First-principles data

crystal & symmetry & theory & remark & energy relative to the Pmm2 order [meV/atom] \\
\hline
Mg$_2$HgZnSeTe$_3$ & P1 & HSE06 & - & -10.25 \\
AlGaS$_2$Te & Cc & LDA & doubtful: it includes the strain energy of another functional's geometry & -0.138 \\